formula, system, theory, remark, result
gas-phase silylation Nb((CH3)3CN)(N(CH3)2)3 + SiH4 → Nb((CH3)3CN)(N(CH3)2)2(SiH3) + HN(CH3)2, -, r2SCAN-D4//ωB97X-D3(BJ), not checked against measurements, ΔH‡(298 K) relative to separated reactants on the singlet surface 102.7 kJ/mol
gas-phase abstraction Ru(CH2CHCHCH2)(PhEt) + Cl → Ru(cyclo[C(CHCH3)CHCHCHCHCH])(CH2CHCHCH2) + HCl, PhEt: ethylbenzene, r2SCAN-D4//ωB97X-D3(BJ), the same calculation in ωB97M-V missed its lab check on activation energies; the saddle lies below the separated products, activation enthalpy ΔH‡ at 298 K for the doublet pathway from isolated reactants -81.9 kJ/mol
the gas-phase reaction Hf(MeCp)2Me(OMe) + HF → Hf(MeCp)2F(OMe) + CH4, -, PBE0-D3(BJ), not checked against measurements; the barrier from the reactants' complex may be much higher, "ΔH^‡ at 298 K for one step, referenced to isolated reactants 4.4 kJ/mol; entropy of the transition state relative to the separated reactants at 298 K and 1 bar, single step -158 J/(mol K)"
the gas-phase reaction AlH2F → AlH + HF, -, ωB97M-V//PBE0-D3(BJ), not checked against measurements, "single-step enthalpy barrier at 298 K 327.0 kJ/mol; GTS − G_reactants at 298 K and 1 bar, single step 324 kJ/mol; GTS − G_reactants at 500 K and 1 bar, single step 322 kJ/mol; GTS − G_reactants at 700 K and 1 bar, single step 320 kJ/mol"
gas-phase abstraction Mo(PhEt)2 + H → Mo(cyclo[C(CHCH3)CHCHCHCHCH])(PhEt) + H2, PhEt: ethylbenzene, ωB97M-V//ωB97X-D3(BJ), this method missed its lab check on activation energies, activation enthalpy ΔH‡ at 298 K for the doublet pathway from isolated reactants 23.2 kJ/mol
gas-phase reaction SnMe(NMe2)3 + HF → SnF(NMe2)3 + CH4, -, ωB97M-V//PBE0-D3(BJ), not checked against measurements; the barrier from the reactants' complex may be much higher, "ΔH^‡ at 298 K for one step, referenced to isolated reactants 84.3 kJ/mol; apparent Gibbs free energy barrier of the single step at 298 K and 1 bar, relative to infinitely separated reactants 131 kJ/mol; apparent Gibbs free energy barrier of the single step at 500 K and 1 bar, relative to infinitely separated reactants 162 kJ/mol; apparent Gibbs free energy barrier of the single step at 700 K and 1 bar, relative to infinitely separated reactants 193 kJ/mol"
gas-phase reaction SnMe(NMe2)3 + HF → SnMeF(NMe2)2 + HNMe2, -, PBE0-D3(BJ), not checked against measurements; the reactants first form a complex; the barrier from the reactants' complex may be much higher, "ΔH^‡ at 298 K for one step, referenced to isolated reactants -62.8 kJ/mol; entropy of the transition state relative to the separated reactants at 298 K and 1 bar, single step -149 J/(mol K)"
gas-phase reaction Mo(cyclo[CH2CHCHCHCHCHCH])(CO)2 + SiH3NHSiH3 → MoH(cyclo[CH2CHCHCHCHCHCH])(N(SiH3)2)(CO)2, second reactant: a molecular model of an imide bridge; surface modeled: silicon nitride, ωB97M-V//ωB97X-D3(BJ), not checked against measurements, ΔH‡(298 K) relative to separated reactants on the singlet surface -3.9 kJ/mol
gas-phase metathesis of Ga(CH₃)₃ with SiH₃N(CH₃)₂ to form Ga(N(CH₃)₂)(CH₃)₂ and SiH₃CH₃, -, r2SCAN-D4//ωB97X-D3(BJ), not checked against measurements, ΔH‡(298 K) relative to separated reactants on the singlet surface 41.2 kJ/mol
gas-phase reaction SiH2(NMe2)2 + HF → SiHF(NMe2)2 + H2, -, ωB97M(2)//PBE0-D3(BJ), not checked against measurements; the barrier from the reactants' complex may be much higher, "ΔH^‡ at 298 K for one step, referenced to isolated reactants 101.0 kJ/mol"
the gas-phase reaction MoOF4 + SiF(OH)(OSiH3)2 → MoO(OSiF(OSiH3)2)F3 + HF, second reactant: a molecular model of a silanol beside a fluoride; surface modeled: silica, r2SCAN-D4//ωB97X-D3(BJ) (ωB97X-V for some structures), not checked against measurements, ΔH‡(298 K) relative to separated reactants on the singlet surface 7.1 kJ/mol
the gas-phase reaction Sn(NiPr2)4 → Sn(NHiPr)(NiPr2)3 + propene, -, ωB97M-V//PBE0-D3(BJ), not checked against measurements, "single-step enthalpy barrier at 298 K 260.1 kJ/mol; GTS − G_reactants at 298 K and 1 bar, single step 261 kJ/mol; GTS − G_reactants at 500 K and 1 bar, single step 261 kJ/mol; GTS − G_reactants at 700 K and 1 bar, single step 262 kJ/mol"
gas-phase reaction SiCl3(CH2CH2CH3) + SiH3NHSiH3 → SiCl2(N(SiH3)2)(CH2CH2CH3) + HCl, second reactant: a molecular model of an imide bridge; surface modeled: silicon nitride, PBE0-D3(BJ)//ωB97X-D3(BJ), "not checked against measurements; part of the path wasn't followed, so the barrier may be higher", ΔH‡(298 K) relative to separated reactants on the singlet surface 62.5 kJ/mol
the gas-phase reaction Ta(NtBu)H(NEtMe)2 → Ta(NtBu)(NEtMe) + HNEtMe, -, PBE0-D3(BJ), not checked against measurements; the saddle lies below the separated products, single-step enthalpy barrier at 298 K 238.6 kJ/mol; one-step entropy change on activation at 298 K and 1 bar -11 J/(mol K)
the gas-phase ligand exchange TaI5 + SiH2Cl2 → TaClI4 + SiH2ClI, -, ωB97M-V//ωB97X-D3(BJ), not checked against measurements, ΔH‡(298 K) relative to separated reactants on the singlet surface 66.3 kJ/mol
the gas-phase reaction PH2(OtBu) → PH2(OH) + Me2C=CH2, -, PBE0-D3(BJ), not checked against measurements, single-step enthalpy barrier at 298 K 209.2 kJ/mol; one-step entropy change on activation at 298 K and 1 bar 25 J/(mol K)
the gas-phase reaction Ru(chd)(CO)2 + Si(OH)(NH2)3 → RuH(OSi(NH2)3)(chd)(CO)2, "second reactant: a molecular model of a silanol on nitride; surface modeled: silicon nitride; chd: 1,3-cyclohexadiene", r2SCAN-D4//ωB97X-D3(BJ), "not checked against measurements; part of the path wasn't followed, so the barrier may be higher", ΔH‡(298 K) relative to separated reactants on the singlet surface 70.4 kJ/mol
gas-phase formation of Rh(CH₂CHCH₂)₂(CH₃O) and CH₃CHCH₂ from Rh(CH₂CHCH₂)₃ and CH₃OH by protonolysis, -, PW6B95-D3(BJ)//ωB97X-D3(BJ), the same calculation in ωB97M-V missed its lab check on activation energies; the saddle lies below the separated products, ΔH‡(298 K) relative to separated reactants on the singlet surface 52.1 kJ/mol
abstraction reaction SiHCl₃ + SiH₃ → SiHCl₂ + SiH₃Cl in the gas phase, -, PW6B95-D3(BJ)//ωB97X-D3(BJ), the same calculation in ωB97M-V missed its lab check on activation energies, activation enthalpy ΔH‡ at 298 K for the doublet pathway from isolated reactants 60.7 kJ/mol
addition MoO₂Br₂(g) + SiH₄(g) → Mo(SiH₃O)(OH)Br₂(g), -, PW6B95-D3(BJ)//ωB97X-D3(BJ), not checked against measurements, ΔH‡(298 K) relative to separated reactants on the singlet surface 160.6 kJ/mol
the gas-phase reaction SeH(iBu) → SeH2 + Me2C=CH2, -, r2SCAN-D4//PBE0-D3(BJ), not checked against measurements, single-step enthalpy barrier at 298 K 237.5 kJ/mol
gas-phase formation of Ga(CH₃)₂(OOH) and CH₄ from Ga(CH₃)₃ and H₂O₂ by protonolysis, -, ωB97M-V//ωB97X-D3(BJ), this method missed its lab check on activation energies, ΔH‡(298 K) relative to separated reactants on the singlet surface 32.4 kJ/mol
gas-phase reaction HfCpCl3 + cyclo[OSiH2OSiH2OSiH2OSiH2] → Hf(OSiH2OSiH2OSiH2OSiH2(cyclo[CHCHCHCHCH]))Cl3, second reactant: a molecular model of a siloxane ring of four Si; surface modeled: silica, PBE0-D3(BJ)//ωB97X-D3(BJ), "not checked against measurements; another of the model's groups binds in the highest saddle, which may lie too low", ΔH‡(298 K) relative to separated reactants on the singlet surface 159.0 kJ/mol
the gas-phase reaction Ge2H6 → GeH(GeH3) + H2, -, PBE0-D3(BJ), the same calculation in ωB97M-V missed its lab check, single-step enthalpy barrier at 298 K 181.0 kJ/mol; one-step entropy change on activation at 298 K and 1 bar 22 J/(mol K)